Calculated properties

| compound | space group | case | theory | remark | result |
|---|---|---|---|---|---|
| Sc3GaB5Al3N12 | P31m, trigonal | - | r²SCAN | - | harmonic average of the effective mass of holes over crystal directions 0.987 m_e |
| HgMg5S4Se2 | Cm, monoclinic | - | r²SCAN | - | harmonic average of the effective mass of holes over crystal directions 0.621 m_e |
| BiSb3Se3Te3 | Pm | - | r2SCAN+D3(BJ) | doubtful: the gap is so narrow that the bands may be inverted | harmonic average of the effective mass of holes over crystal directions 0.170 m_e |
| MgZnGe2O6 | C2/c, monoclinic | - | GGA-PBE | doubtful | harmonic average of the effective mass of holes over crystal directions 2.622 m_e |
| PbGa2O4 | Ama2 | - | GGA-PBEsol | doubtful | harmonic average of the effective mass of holes over crystal directions 2.354 m_e |
| Sb2SeSI2 | Pmc21 | - | r2SCAN+rVV10 | doubtful | harmonic average of the effective mass of holes over crystal directions 0.825 m_e |
| Mg6S2Se3Te | Pm, monoclinic | - | DFT-LDA | - | harmonic average of the effective mass of holes over crystal directions 0.489 m_e |
| Li2MgC2O6 | P-1, triclinic | - | GGA-PBEsol | doubtful | harmonic average of the effective mass of holes over crystal directions 3.952 m_e |
| ordered GeSe0.75Te0.25 | Cmc21, orthorhombic | - | DFT-LDA | - | harmonic average of the effective mass of holes over crystal directions 0.332 m_e |
| KNaBi8O12I2 | Immm | - | RPBE | - | harmonic average of the effective mass of holes over crystal directions 1.471 m_e |
| SnPtS2Se2 | P2/m, monoclinic | two-dimensional structure, thickness of 3 layers | r2SCAN+rVV10 | doubtful | harmonic average of the effective mass of holes over crystal directions 0.952 m_e |
| boron nitride | P-6m2, hexagonal | two-dimensional structure, thickness of 4 layers | GGA-PBE | - | harmonic average of the effective mass of holes over crystal directions 0.916 m_e |
| Tl3InS4 | I422, tetragonal | - | r²SCAN | - | harmonic average of the effective mass of holes over crystal directions 0.544 m_e |
| InGaAl2S6 | R3, rhombohedral | - | GGA-PBEsol | - | harmonic average of the effective mass of holes over crystal directions 0.632 m_e; G_VRH 42.27 GPa; Young's modulus E in the Hill approximation 110.2 GPa; max. Γ phonon freq. (computed cell) 378.9 1/cm; mixing energy relative to GaAlS3 and InAlS3 in the R3c structure 4.343 meV atom⁻¹; ν_VRH 0.304 |
| thorium silicate | I41/amd, tetragonal | - | DFT-LDA | - | harmonic average of the effective mass of holes over crystal directions 1.217 m_e |
| Sc2InGaN4 | Pmm2, orthorhombic | - | GGA-PBEsol | doubtful | harmonic average of the effective mass of holes over crystal directions 0.574 m_e |